Computed values

Si(100)-(2×1):H surface (initially one H per dimer atom) with HF added at a coverage of 2.5 nm⁻², recoil ejection of H from the surface, outward normal impulse on the hydrogen atom, bound to 1 surface silicon atom and recessed 0.31 Å from the highest atom, recoil energy 3.707 eV, one trajectory in a 1.18 nm² cell at 0 K; r2SCAN molecular dynamics; max. H restoring force: 2.97 eV/Å; outward z-displacement of H at max. force: 0.53 angstrom; angle between the flight direction and the surface normal as the H comes clear: 25 deg; parallel kinetic energy E_∥ of H on clearing the surface: 0.04 eV; total kinetic energy of the slab atoms at the moment the H comes clear: 0.03 eV; largest slab-atom displacement at the moment the ejected H comes clear: 0.07 angstrom
AlN(101̄0) with one NH₂ on each top Al and one H on each top N, recoil ejection of H from the surface, outermost H atom with 1 H-N bond to the surface, 5.518 eV recoil along the outward surface normal, 0.93 nm² cell, 0 K, single trajectory; r2SCAN molecular dynamics; max. H restoring force: 5.17 eV/Å; outward z-displacement of H at max. force: 0.53 angstrom; angle between the flight direction and the surface normal as the H comes clear: 41 deg; parallel kinetic energy E_∥ of H on clearing the surface: 0.17 eV; total kinetic energy of the slab atoms at the moment the H comes clear: 0.15 eV; largest slab-atom displacement at the moment the ejected H comes clear: 0.35 angstrom